First-principles data

* a stack of MoSe2, WSe2 and WSe2 (bottom to top) in AbA BaB AcA stacking, sites lettered from the bottom, anions in capitals, strained to a common lattice: r2SCAN+rVV10 (remark: not checked against measurements) layer-projected weight of the conduction band minimum (CBM) on layer 2 from the bottom 0.00 %, layer-projected weight of the conduction band minimum (CBM) on layer 3 from the bottom 0.00 %
* a stack of MoS2, MoS2 and WS2 (bottom to top) in AbA BaB AbA stacking, sites lettered from the bottom, anions in capitals, strained to a common lattice: rev-vdW-DF2 with spin-orbit coupling (remark: not checked against measurements) layer-projected weight of the conduction band minimum (CBM) on layer 2 from the bottom 50 %, layer-projected weight of the conduction band minimum (CBM) on layer 3 from the bottom 13 %